Relaxed structures from a DFT study of interstitial O near the interface of orthorhombic Hf0.5Zr0.5O2(100) on amorphous Al2O3

They can include metastable forms and reference structures, such as a clean host or a free molecule. Learned potentials proposed many of the starting structures, and made any amorphous part.

A periodic cell (Al54Hf25O182Zr25, charge -1, net moment 1 μB), relaxed in HSE06:
286
Lattice="11.3069 0 0 0.0483 11.343 0 0 0 24.4208" pbc="T T T"
O 7.111 3.971 0.049
O 6.198 1.607 0.091
O 3.613 8.177 0.119
O 7.541 8.67 0.104
O 4.479 10.783 0.092
O 1.377 3.397 0.167
O 4.7 4.501 0.23
O 8.629 6.104 0.174
O 10.076 10.069 0.394
O 8.979 2.189 0.496
O 11.135 6.461 0.515
O 1.808 10.994 0.512
Zr 6.408 11.124 0.953
Zr 1.911 1.644 1.133
Zr 4.146 6.391 1.061
Zr 8.867 4.249 1.155
Zr 11.104 8.312 1.237
Hf 1.077 5.07 1.421
Hf 5.538 3.052 1.464
Hf 7.558 7.214 1.508
Hf 3.248 9.739 1.463
Hf 9.869 0.619 1.553
O 3.777 1.84 1.792
O 8.155 10.966 1.953
O 10.649 4.059 2.076
O 1.54 8.618 2.072
O 5.929 6.191 2.236
O 9.452 7.928 2.42
O 0.418 1.15 2.485
O 2.798 5.653 2.521
O 5.09 10.224 2.453
O 7.308 3.422 2.555
O 6.053 1.23 2.697
O 3.858 8.012 2.734
O 1.626 3.413 2.785
O 8.367 5.676 2.799
O 10.553 10.301 2.873
O 0.384 6.429 3.087
O 7.106 8.559 3.092
O 2.65 10.963 3.105
O 9.401 1.789 3.203
O 4.883 3.963 3.209
Zr 4.35 0.643 3.726
Zr 8.8 9.66 3.714
Zr 11.153 2.897 3.781
Zr 2.117 7.44 3.793
Zr 6.594 5.138 3.869
Hf 7.566 1.854 4.075
Hf 3.077 4.094 4.117
Hf 9.893 6.372 4.081
Hf 5.338 8.655 4.088
Hf 0.807 10.903 4.103
O 3.199 2.035 4.62
O 0.964 8.872 4.649
O 7.745 11.131 4.616
O 10.03 4.348 4.662
O 5.464 6.626 4.704
O 0.161 1.292 5.116
O 2.425 5.838 5.119
O 9.231 8.108 5.085
O 4.704 10.397 5.089
O 6.949 3.543 5.169
O 5.818 1.307 5.358
O 1.332 3.553 5.407
O 8.114 5.835 5.383
O 3.573 8.132 5.38
O 10.395 10.375 5.442
O 8.856 2.04 5.815
O 4.364 4.316 5.83
O 11.145 6.582 5.804
O 6.655 8.869 5.784
O 2.112 11.106 5.818
Zr 1.958 1.795 6.411
Zr 8.768 4.088 6.423
Zr 4.233 6.375 6.413
Zr 11.013 8.639 6.415
Zr 6.521 10.912 6.382
Hf 9.984 0.625 6.732
Hf 5.504 2.885 6.739
Hf 0.969 5.146 6.735
Hf 7.782 7.426 6.718
Hf 3.262 9.708 6.742
O 3.794 1.725 7.287
O 10.596 3.987 7.301
O 6.085 6.29 7.258
O 1.54 8.612 7.293
O 8.312 10.845 7.313
O 0.471 1.113 7.712
O 7.269 3.428 7.727
O 2.742 5.681 7.703
O 5.053 10.225 7.736
O 9.539 7.953 7.761
O 6.164 1.164 8.009
O 8.465 5.681 7.993
O 3.902 7.967 8
O 10.62 10.212 8.027
O 1.631 3.399 8.059
O 0.398 6.283 8.443
O 7.185 8.528 8.443
O 9.439 1.776 8.477
O 4.914 3.981 8.486
O 2.703 10.822 8.506
Zr 4.425 0.59 9.024
Zr 6.647 5.161 9.011
Zr 2.131 7.376 9.017
Zr 11.151 2.858 9.082
Zr 8.84 9.728 9.107
Hf 0.821 10.79 9.284
Hf 7.636 1.848 9.417
Hf 3.117 3.991 9.402
Hf 9.913 6.405 9.376
Hf 5.409 8.54 9.389
O 5.389 6.529 9.841
O 0.861 8.737 9.849
O 3.21 1.955 9.928
O 10.124 4.384 10.006
O 7.714 11.173 9.986
O 2.471 5.732 10.249
O 0.268 1.194 10.275
O 7.13 3.62 10.277
O 9.316 8.133 10.425
O 4.798 10.295 10.366
O 8.09 5.91 10.55
O 10.297 10.454 10.634
O 5.833 1.418 10.669
O 1.357 3.452 10.739
O 3.525 8.077 10.68
O 6.79 8.913 11.012
O 8.936 2.038 11.147
O 4.418 4.249 11.227
O 11.144 6.615 11.189
O 1.817 10.71 11.19
Zr 1.969 1.399 11.544
Zr 11.095 8.785 11.645
Zr 8.626 4.17 11.651
Zr 4.106 6.298 11.661
Zr 6.429 10.887 11.706
O 3.944 0.278 11.912
Hf 0.811 5.029 11.881
Hf 7.885 7.441 11.968
Hf 3.362 9.589 12.14
Hf 10.005 0.619 12.181
Hf 5.25 2.682 12.246
O 5.904 6.877 12.351
O 10.449 4.134 12.649
O 2.351 5.929 12.747
O 8.408 10.708 12.704
O 3.282 2.245 12.809
O 1.482 8.535 12.837
O 0.399 1.645 12.91
O 7.053 3.393 12.923
O 8.317 5.718 13.098
O 9.692 8.107 13.12
O 6.149 0.946 13.246
O 11.068 10.357 13.167
O 5.251 9.735 13.251
O 3.803 7.716 13.459
O 9.402 2.001 13.892
Al 10.954 2.988 13.933
Al 5.636 7.867 13.888
O 7.424 8.253 13.859
O 1.304 3.942 13.958
O 2.846 10.427 13.957
Al 2.096 7.17 14.067
Al 8.69 9.54 14.061
O 4.414 3.85 14.222
Al 1.17 9.906 14.226
Al 7.865 2.732 14.331
Al 2.838 3.051 14.274
O 0.291 6.408 14.508
Al 7.672 5.766 14.736
Al 10.155 7.38 14.74
O 5.936 6.129 14.809
Al 6.408 0.319 14.856
Al 4.214 9.931 15.032
Al 4.484 5.243 15.234
O 1.567 8.433 15.327
O 7.795 10.557 15.278
O 8.046 4.149 15.399
Al 0.896 4.994 15.434
O 2.743 5.84 15.398
O 10.029 9.065 15.424
O 6.994 1.811 15.509
O 5.273 8.523 15.525
O 2.302 2.174 15.599
O 10.756 3.885 15.597
O 8.916 6.599 15.747
O 0.772 10.988 15.668
O 5.065 11.315 15.819
Al 1.65 0.929 16.518
Al 9.32 4.007 16.643
O 3.246 9.924 16.559
Al 11.015 9.967 16.609
O 4.445 4.936 16.982
Al 6.127 8.155 17.017
Al 2.198 8.646 16.975
Al 8.219 10.307 16.969
Al 7.312 1.994 17.199
O 1.138 5.236 17.245
O 9.06 2.344 17.279
O 7.862 8.636 17.349
Al 2.898 5.671 17.476
O 6.649 6.472 17.456
O 9.817 10.916 17.464
Al 4.338 11.002 17.504
Al 8.55 6.882 17.674
O 7.311 0.3 17.774
O 0.467 1.401 17.768
O 3.061 7.385 17.806
O 0.704 9.171 17.84
O 2.78 0.639 17.858
O 6.434 3.229 17.915
Al 5.938 4.871 17.925
O 8.957 5.081 17.997
O 5.351 9.422 17.952
Al 10.106 1.228 18.182
O 10.314 7.145 18.284
Al 0.196 5.848 18.619
O 5.053 0.315 19.004
Al 1.635 1.078 19.183
O 3.078 5.34 19.309
Al 11.337 8.334 19.326
Al 6.876 0.101 19.482
O 1.19 6.991 19.519
Al 4.979 9.211 19.627
O 5.846 4.947 19.69
O 7.969 6.809 19.743
O 10.156 2.083 19.773
O 1.649 2.831 19.766
O 10.823 4.712 19.779
Al 3.035 7.236 19.77
O 4.972 7.475 19.886
O 3.205 9.197 19.853
Al 9.017 5.135 19.964
O 0.518 11.188 20.003
O 8.717 0.149 20.094
O 9.822 8.903 20.154
O 4.424 2.839 20.34
O 8.102 3.691 20.325
Al 3.023 3.879 20.253
O 6.773 1.633 20.375
Al 0.046 3.176 20.411
Al 6.296 6.466 20.357
O 6.377 10.021 20.376
O 2.756 0.537 20.512
Al 4.434 1.083 20.451
Al 6.253 3.383 20.475
Al 8.564 1.958 20.651
Al 10.226 10.595 20.676
Al 2.042 10.239 20.758
O 0.815 8.939 20.987
Al 8.898 7.695 21.157
O 9.313 5.989 21.574
O 3.026 7.17 21.819
O 2.484 4.293 21.945
O 4.984 0.305 21.978
O 7.735 8.716 22.042
O 0.183 2.748 22.123
O 6.413 6.265 22.093
Al 6.302 10.304 22.125
O 6.209 3.536 22.289
O 8.711 2.068 22.417
Al 0.261 8.112 22.421
O 2.775 10.094 22.425
O 10.283 10.561 22.428
O 0.459 6.355 22.454
O 5.288 8.893 22.572
Al 2.117 5.902 22.657
Al 3.585 8.551 22.813
Al 1.758 2.976 22.917
O 9.857 7.983 22.902
Al 3.621 0.141 23.113
Al 6.591 7.788 23.123
Al 10.053 5.998 23.301
O 2.708 1.602 23.386
Al 7.266 2.513 23.39
Al 10.162 2.467 23.432
Al 6.049 4.995 23.417
Al 8.837 9.579 23.417
O 7.411 10.864 23.408
O 10.031 4.223 23.784
O 0.804 8.936 23.843
Al 0.234 10.674 23.831
O 11.126 1.091 24.235
O 5.92 6.693 24.345
O 2.423 5.831 24.381

A periodic cell (Al54Hf25O182Zr25, charge -2), relaxed in HSE06:
286
Lattice="11.3069 0 0 0.0483 11.343 0 0 0 24.4208" pbc="T T T"
O 7.114 3.973 0.027
O 6.194 1.611 0.083
O 3.618 8.182 0.123
O 7.544 8.664 0.097
O 4.479 10.787 0.088
O 1.385 3.4 0.163
O 4.7 4.501 0.224
O 8.634 6.102 0.179
O 10.079 10.069 0.398
O 8.984 2.186 0.5
O 11.138 6.464 0.514
O 1.809 10.997 0.518
Zr 6.405 11.131 0.956
Zr 1.909 1.649 1.135
Zr 4.148 6.393 1.061
Zr 8.865 4.243 1.157
Zr 11.106 8.312 1.241
Hf 1.08 5.072 1.423
Hf 5.534 3.053 1.462
Hf 7.561 7.216 1.51
Hf 3.249 9.744 1.468
Hf 9.871 0.62 1.562
O 3.776 1.84 1.783
O 8.152 10.969 1.951
O 10.651 4.064 2.074
O 1.543 8.619 2.072
O 5.93 6.191 2.23
O 9.453 7.928 2.418
O 5.092 10.228 2.449
O 0.421 1.152 2.491
O 7.304 3.422 2.543
O 2.8 5.657 2.519
O 6.049 1.233 2.7
O 3.859 8.018 2.744
O 1.629 3.414 2.779
O 8.367 5.674 2.798
O 10.55 10.309 2.889
O 0.388 6.435 3.085
O 7.105 8.56 3.091
O 2.65 10.96 3.118
O 9.4 1.795 3.203
O 4.879 3.965 3.201
Zr 4.353 0.638 3.74
Zr 8.792 9.664 3.729
Zr 11.158 2.897 3.788
Zr 2.121 7.445 3.802
Zr 6.594 5.13 3.869
Hf 7.566 1.845 4.086
Hf 3.079 4.094 4.122
Hf 9.896 6.371 4.08
Hf 5.343 8.657 4.103
Hf 0.806 10.906 4.123
O 3.2 2.034 4.619
O 7.745 11.131 4.62
O 10.029 4.348 4.655
O 5.463 6.62 4.703
O 0.971 8.874 4.652
O 0.159 1.294 5.124
O 2.43 5.843 5.119
O 9.232 8.105 5.082
O 4.701 10.397 5.086
O 6.944 3.535 5.162
O 5.822 1.296 5.374
O 1.332 3.56 5.396
O 8.109 5.828 5.375
O 3.584 8.137 5.407
O 10.402 10.371 5.459
O 8.86 2.035 5.812
O 4.362 4.308 5.829
O 11.146 6.584 5.798
O 6.66 8.871 5.783
O 2.108 11.102 5.854
Zr 1.968 1.804 6.431
Zr 8.762 4.082 6.421
Zr 4.242 6.369 6.421
Zr 11.025 8.635 6.43
Zr 6.494 10.912 6.429
Hf 0.974 5.15 6.735
Hf 7.798 7.424 6.706
Hf 9.974 0.62 6.752
Hf 5.474 2.851 6.771
Hf 3.258 9.711 6.779
O 3.774 1.707 7.297
O 10.59 4.003 7.292
O 6.086 6.319 7.27
O 1.545 8.599 7.299
O 8.301 10.856 7.326
O 0.477 1.105 7.733
O 7.267 3.409 7.717
O 2.752 5.679 7.706
O 5.024 10.236 7.728
O 9.552 7.937 7.755
O 1.617 3.425 8.031
O 8.47 5.672 7.98
O 3.908 7.955 8.033
O 10.603 10.203 8.044
O 6.121 1.161 8.072
O 7.203 8.515 8.416
O 9.44 1.796 8.469
O 4.925 4.011 8.461
O 0.419 6.276 8.45
O 2.69 10.771 8.632
Zr 6.664 5.149 9.007
Zr 11.158 2.877 9.076
Zr 2.15 7.372 9.058
Zr 8.829 9.69 9.144
Zr 4.373 0.542 9.214
Hf 0.767 10.806 9.316
Hf 7.625 1.847 9.401
Hf 3.128 4.038 9.367
Hf 9.931 6.395 9.378
Hf 5.452 8.442 9.389
O 3.168 2.057 9.846
O 5.396 6.465 9.878
O 0.891 8.738 9.85
O 10.129 4.383 10.016
O 7.759 11.191 9.976
O 0.222 1.23 10.295
O 7.129 3.614 10.265
O 2.518 5.755 10.263
O 5.001 10.163 10.321
O 9.391 8.11 10.421
O 8.106 5.902 10.543
O 10.282 10.438 10.642
O 5.875 1.397 10.712
O 1.343 3.483 10.714
O 3.568 8.071 10.776
O 6.976 8.898 10.958
O 8.935 2.04 11.152
O 4.428 4.22 11.214
O 11.164 6.617 11.187
O 1.544 10.694 11.306
O 3.704 0.342 11.452
Zr 1.987 1.454 11.531
Zr 8.61 4.148 11.646
Zr 4.125 6.226 11.748
Zr 11.18 8.797 11.668
Zr 6.547 10.831 11.668
Hf 0.765 5.009 11.892
Hf 7.955 7.432 11.986
Hf 3.346 9.804 11.955
Hf 10.063 0.64 12.142
Hf 5.216 2.639 12.267
O 5.943 6.913 12.338
O 10.411 4.103 12.657
O 2.274 5.963 12.717
O 8.44 10.758 12.674
O 0.412 1.633 12.93
O 3.273 2.273 12.871
O 7.049 3.325 12.931
O 1.573 8.519 12.867
O 8.338 5.693 13.105
O 9.749 8.098 13.131
O 6.023 0.813 13.229
O 5.097 9.577 13.171
O 11.013 10.321 13.246
O 7.475 8.363 13.795
O 9.422 1.971 13.903
Al 10.959 2.968 13.937
O 1.258 3.96 13.926
O 3.966 7.11 13.888
Al 5.722 7.83 13.916
O 2.874 10.458 13.892
Al 8.8 9.602 14.023
O 4.374 4.086 14.111
Al 2.055 7.105 14.116
Al 1.216 9.917 14.207
Al 7.912 2.738 14.338
Al 2.855 3.196 14.279
O 0.258 6.394 14.537
Al 7.762 5.737 14.762
Al 10.178 7.417 14.775
Al 6.432 0.319 14.852
O 6.105 6.188 14.868
Al 4.429 5.573 15.048
Al 4.24 9.936 14.964
O 7.861 10.603 15.249
O 1.556 8.438 15.328
O 8.106 4.13 15.417
O 6.989 1.826 15.478
Al 0.858 4.968 15.471
O 2.568 5.746 15.468
O 5.381 8.603 15.507
O 10.043 9.09 15.465
O 2.333 2.316 15.634
O 10.762 3.829 15.617
O 0.829 11.026 15.659
O 8.956 6.613 15.774
O 5.079 11.316 15.796
Al 1.673 1.015 16.484
O 3.281 9.894 16.509
Al 11.062 10.01 16.603
Al 9.349 3.993 16.679
O 4.466 5.117 16.852
Al 8.268 10.324 16.937
Al 6.178 8.178 17.004
Al 2.204 8.657 16.966
Al 7.292 2.008 17.179
O 9.043 2.344 17.302
O 1.07 5.192 17.305
Al 2.858 5.65 17.41
O 7.899 8.668 17.358
O 6.691 6.511 17.498
O 9.852 10.944 17.463
Al 4.348 10.983 17.467
O 7.323 0.304 17.746
Al 8.57 6.896 17.689
O 2.783 0.627 17.818
O 0.481 1.439 17.754
O 6.401 3.264 17.847
Al 5.901 4.915 17.848
O 3.013 7.371 17.794
O 0.722 9.193 17.846
O 5.355 9.412 17.949
O 9.001 5.088 18.017
Al 10.123 1.245 18.177
O 10.319 7.163 18.313
Al 0.178 5.846 18.66
O 5.058 0.321 18.968
Al 1.646 1.073 19.158
O 3.079 5.321 19.267
Al 0.039 8.346 19.329
Al 6.875 0.094 19.451
O 5.84 4.948 19.64
O 1.184 6.99 19.551
Al 4.973 9.198 19.617
Al 3.03 7.218 19.73
O 10.152 2.08 19.776
O 1.648 2.819 19.77
O 10.819 4.713 19.835
O 7.979 6.812 19.759
O 3.199 9.192 19.836
O 4.959 7.466 19.88
Al 9.015 5.137 19.983
O 0.519 11.199 19.991
O 8.705 0.146 20.102
Al 3.017 3.879 20.235
O 9.828 8.912 20.166
O 6.762 1.639 20.335
O 4.418 2.838 20.321
O 8.091 3.693 20.317
Al 6.293 6.457 20.328
Al 4.45 1.081 20.425
Al 0.048 3.164 20.42
Al 6.24 3.394 20.443
O 6.365 10.025 20.364
O 2.772 0.528 20.481
Al 8.552 1.957 20.641
Al 2.051 10.24 20.747
Al 10.228 10.605 20.677
O 0.816 8.957 20.993
Al 8.9 7.7 21.162
O 9.3 5.992 21.597
O 3.028 7.171 21.825
O 2.478 4.295 21.933
O 4.993 0.313 21.965
O 7.732 8.725 22.038
O 0.182 2.734 22.129
O 6.401 6.266 22.072
Al 6.309 10.302 22.115
O 6.193 3.54 22.266
O 8.7 2.073 22.411
Al 0.263 8.118 22.421
O 2.785 10.1 22.416
O 10.285 10.575 22.431
O 0.456 6.36 22.457
O 5.289 8.897 22.569
Al 2.116 5.904 22.654
Al 3.586 8.552 22.812
Al 1.76 2.976 22.912
O 9.858 7.995 22.904
Al 3.633 0.146 23.105
Al 6.588 7.786 23.112
Al 10.054 5.997 23.309
O 2.71 1.601 23.376
Al 7.246 2.519 23.369
Al 10.155 2.464 23.435
Al 6.043 4.997 23.402
Al 8.837 9.583 23.419
O 7.409 10.864 23.407
O 10.034 4.221 23.784
O 0.808 8.94 23.843
Al 0.235 10.677 23.835
O 11.128 1.093 24.242
O 5.92 6.689 24.332
O 2.425 5.833 24.379

A periodic cell (Al54Hf25O182Zr25, charge -2), relaxed in HSE06:
286
Lattice="11.3069 0 0 0.0483 11.343 0 0 0 24.4208" pbc="T T T"
O 6.192 1.606 0.095
O 7.107 3.972 0.057
O 3.613 8.178 0.126
O 7.55 8.655 0.098
O 4.472 10.782 0.093
O 1.377 3.396 0.163
O 4.695 4.498 0.229
O 8.629 6.098 0.176
O 10.075 10.064 0.4
O 8.956 2.183 0.484
O 11.133 6.455 0.51
O 1.8 10.995 0.519
Zr 6.395 11.13 0.965
Zr 1.903 1.646 1.14
Zr 4.144 6.391 1.07
Zr 8.862 4.245 1.164
Zr 11.1 8.301 1.244
Hf 1.077 5.066 1.427
Hf 5.53 3.051 1.471
Hf 7.555 7.21 1.515
Hf 3.241 9.741 1.471
Hf 9.859 0.618 1.563
O 3.77 1.837 1.786
O 8.144 10.964 1.951
O 10.649 4.052 2.07
O 1.536 8.616 2.072
O 5.926 6.183 2.236
O 9.447 7.926 2.421
O 0.41 1.15 2.49
O 2.794 5.652 2.524
O 5.082 10.226 2.455
O 7.3 3.42 2.558
O 6.042 1.23 2.706
O 3.852 8.013 2.74
O 1.623 3.409 2.781
O 8.363 5.671 2.797
O 10.535 10.313 2.888
O 0.38 6.43 3.079
O 7.096 8.558 3.087
O 2.639 10.96 3.116
O 9.388 1.793 3.199
O 4.872 3.96 3.209
Zr 4.342 0.638 3.744
Zr 8.782 9.664 3.731
Zr 11.15 2.892 3.791
Zr 2.112 7.444 3.803
Zr 6.59 5.126 3.876
Hf 7.555 1.848 4.095
Hf 3.071 4.09 4.127
Hf 9.892 6.367 4.084
Hf 5.334 8.656 4.104
Hf 0.794 10.905 4.123
O 3.189 2.031 4.621
O 0.953 8.872 4.645
O 7.732 11.13 4.621
O 10.018 4.343 4.654
O 5.455 6.619 4.704
O 0.145 1.292 5.123
O 2.42 5.84 5.121
O 9.221 8.102 5.081
O 4.688 10.396 5.089
O 6.931 3.536 5.175
O 5.81 1.298 5.379
O 1.323 3.555 5.396
O 8.105 5.823 5.374
O 3.568 8.137 5.39
O 10.384 10.371 5.457
O 8.846 2.034 5.816
O 4.346 4.302 5.838
O 11.14 6.581 5.793
O 6.651 8.871 5.778
O 2.093 11.103 5.847
Zr 1.955 1.802 6.436
Zr 8.75 4.078 6.43
Zr 4.23 6.368 6.418
Zr 11.002 8.636 6.43
Zr 6.488 10.915 6.429
Hf 0.964 5.144 6.736
Hf 7.79 7.419 6.703
Hf 9.961 0.618 6.76
Hf 5.458 2.848 6.786
Hf 3.249 9.713 6.764
O 3.76 1.699 7.301
O 10.583 3.996 7.288
O 6.076 6.315 7.266
O 1.531 8.605 7.284
O 8.285 10.86 7.328
O 0.463 1.104 7.729
O 7.251 3.413 7.732
O 2.74 5.68 7.711
O 9.542 7.928 7.749
O 5.019 10.219 7.728
O 1.611 3.423 8.038
O 8.452 5.672 7.983
O 3.896 7.954 7.994
O 10.58 10.206 8.044
O 6.106 1.159 8.077
O 0.403 6.27 8.438
O 7.199 8.526 8.398
O 9.425 1.8 8.473
O 4.907 4.01 8.479
O 2.676 10.765 8.62
Zr 6.646 5.155 9.017
Zr 2.125 7.386 9.027
Zr 11.148 2.874 9.083
Zr 4.356 0.533 9.226
Zr 8.795 9.705 9.167
Hf 5.44 8.483 9.331
Hf 0.756 10.787 9.309
Hf 7.61 1.86 9.408
Hf 3.108 4.042 9.393
Hf 9.924 6.396 9.373
O 0.83 8.721 9.816
O 3.165 2.055 9.865
O 5.38 6.506 9.853
O 10.096 4.378 9.995
O 7.75 11.219 9.98
O 0.23 1.215 10.287
O 7.109 3.626 10.289
O 2.47 5.772 10.271
O 5.033 10.171 10.303
O 9.387 8.109 10.415
O 8.096 5.911 10.547
O 10.251 10.458 10.648
O 5.837 1.413 10.712
O 1.327 3.49 10.714
O 3.507 8.113 10.678
O 6.999 8.923 10.943
O 8.93 2.056 11.162
O 4.416 4.285 11.237
O 11.164 6.608 11.189
O 1.523 10.624 11.307
O 3.661 0.26 11.444
Zr 1.976 1.403 11.517
Zr 8.628 4.163 11.651
Zr 4.104 6.337 11.685
Zr 11.147 8.815 11.651
Zr 6.506 10.867 11.689
Hf 0.819 5.039 11.895
Hf 7.942 7.445 11.971
Hf 3.338 9.724 12.027
Hf 10.038 0.644 12.165
Hf 5.237 2.701 12.254
O 5.934 6.94 12.317
O 10.454 4.135 12.651
O 8.409 10.762 12.697
O 3.274 2.277 12.787
O 2.354 5.926 12.769
O 0.407 1.641 12.931
O 7.055 3.385 12.935
O 1.477 8.523 12.87
O 8.329 5.706 13.11
O 9.726 8.102 13.123
O 6.051 0.917 13.226
O 5.224 9.759 13.182
O 10.973 10.343 13.259
O 3.84 7.649 13.512
O 7.455 8.31 13.83
O 9.413 2.017 13.905
Al 10.963 2.992 13.935
Al 5.662 7.893 13.859
O 2.85 10.439 13.912
O 1.305 3.943 13.978
Al 8.774 9.583 14.03
Al 2.113 7.18 14.075
O 4.421 3.87 14.224
Al 1.175 9.91 14.213
Al 7.883 2.75 14.337
Al 2.848 3.058 14.262
O 0.296 6.409 14.532
Al 7.683 5.766 14.74
Al 10.165 7.385 14.749
Al 6.418 0.316 14.825
O 5.959 6.148 14.801
Al 4.222 9.939 14.978
Al 4.491 5.275 15.218
O 1.566 8.442 15.338
O 7.837 10.583 15.255
O 8.044 4.154 15.419
Al 0.902 4.996 15.445
O 2.74 5.838 15.426
O 6.999 1.808 15.487
O 5.325 8.565 15.496
O 10.033 9.053 15.465
O 2.342 2.18 15.604
O 10.76 3.889 15.61
O 0.798 10.99 15.672
O 8.922 6.601 15.754
O 5.083 11.309 15.802
Al 1.673 0.935 16.508
O 3.27 9.915 16.527
Al 9.325 4.013 16.649
Al 11.045 9.963 16.611
Al 8.255 10.309 16.939
O 4.468 4.957 16.973
Al 6.151 8.168 16.992
Al 2.217 8.651 16.971
Al 7.318 1.986 17.179
O 9.067 2.346 17.27
O 1.145 5.226 17.26
O 7.878 8.648 17.349
Al 2.908 5.671 17.461
O 6.664 6.484 17.454
O 9.846 10.922 17.465
Al 4.358 10.989 17.478
Al 8.562 6.889 17.669
O 7.336 0.293 17.763
O 0.491 1.414 17.763
O 3.063 7.385 17.813
O 2.791 0.615 17.852
O 6.448 3.229 17.895
Al 5.958 4.873 17.912
O 0.728 9.174 17.854
O 5.353 9.409 17.947
O 8.961 5.084 18.006
Al 10.127 1.238 18.158
O 10.326 7.142 18.291
Al 0.206 5.842 18.628
O 5.069 0.316 18.981
Al 1.652 1.069 19.177
O 3.089 5.334 19.305
Al 0.043 8.331 19.33
Al 6.887 0.091 19.468
O 1.197 6.983 19.533
Al 4.983 9.198 19.62
O 5.866 4.941 19.682
O 7.975 6.811 19.748
O 10.159 2.068 19.763
O 1.658 2.821 19.771
O 10.829 4.701 19.782
Al 3.042 7.228 19.768
O 4.975 7.465 19.892
O 3.212 9.19 19.856
Al 9.022 5.132 19.964
O 0.53 11.189 20.009
O 8.712 0.134 20.115
O 9.834 8.9 20.158
O 4.432 2.836 20.341
O 8.113 3.683 20.326
Al 3.029 3.875 20.252
Al 4.457 1.077 20.438
O 6.774 1.628 20.361
Al 0.05 3.16 20.406
Al 6.304 6.46 20.356
O 6.374 10.019 20.37
O 2.777 0.529 20.503
Al 6.263 3.38 20.481
Al 8.566 1.945 20.647
Al 10.234 10.594 20.679
Al 2.053 10.235 20.758
O 0.823 8.939 20.992
Al 8.904 7.694 21.159
O 9.318 5.985 21.575
O 3.033 7.167 21.827
O 2.486 4.291 21.944
O 4.994 0.303 21.974
O 7.736 8.716 22.038
O 0.183 2.74 22.12
O 6.417 6.258 22.093
Al 6.311 10.298 22.122
O 6.223 3.529 22.294
O 8.715 2.06 22.412
Al 0.264 8.112 22.425
O 2.782 10.092 22.426
O 10.29 10.559 22.433
O 0.462 6.354 22.455
O 5.294 8.89 22.575
Al 2.119 5.9 22.661
Al 3.591 8.55 22.819
Al 1.759 2.972 22.915
O 9.858 7.981 22.901
Al 3.63 0.143 23.108
Al 6.595 7.782 23.124
Al 10.054 5.992 23.305
O 2.706 1.597 23.38
Al 7.285 2.507 23.411
Al 10.161 2.463 23.431
Al 6.048 4.989 23.42
Al 8.837 9.576 23.423
O 7.411 10.858 23.413
O 10.027 4.217 23.782
O 0.804 8.933 23.848
Al 0.232 10.671 23.842
O 11.118 1.092 24.244
O 5.916 6.69 24.343
O 2.422 5.83 24.385
